We ran HSE on the (100) surface of RuNdBa$_2$O$_6$ [C2/m] (terminated by 2 O, with NdRu beneath, from the bulk band edges) (remark: 4f levels left out) and found that its electron affinity (EA) is 3.1 eV.